DFT results

Formula & Case & Functional & Remark & Result \\
\hline
gaseous Ir(O)H2⁺ & triplet, cation of: dihydridooxoiridium & ωB97X-D3(BJ) & - & harmonic frequency 1 of 6 (lowest to highest) 667 cm⁻¹; harmonic frequency 2 of 6 (lowest to highest) 710 cm⁻¹; harmonic frequency 3 of 6 (lowest to highest) 803 cm⁻¹; harmonic frequency 4 of 6 (lowest to highest) 997 cm⁻¹; harmonic frequency 5 of 6 (lowest to highest) 2427 cm⁻¹; harmonic frequency 6 of 6 (lowest to highest) 2450 cm⁻¹ \\
amorphous SiO2 with 4.1 OH per nm² & F atom (bonded to Si of the surface) of reacted BF3 (split into BF2 (on O) and F (on Si)), coverage 0.69 per nm² & r²SCAN ΔSCF on r²SCAN+rVV10 geometries & its lab check passed, but had no case like this; one small patch, and a learned potential made the glass; the surface is metastable, as it has a lower form; other products may be lower & fluorine 1s ionisation energy referred to the adsorbate-free surface's vacuum level after calibration against a single measured line 693.30 eV \\